- Ga2Al3As5 [Cm]: HSE06 ΔHf -0.56 eV per atom
- TiTaSe4 [C2/m]: r²SCAN-L (remark: doubtful: it includes the strain energy of another functional's geometry) ΔHf -0.81 eV per atom
- Zr4Pd3PtGe4 [Pm]: MACE-MPA-0 (machine-learned potential) ΔHf -0.93 eV per atom
- Zr4Rh4In3Ga [Imm2]: PET-MAD-S 1.6 (machine-learned potential) ΔHf -0.59 eV per atom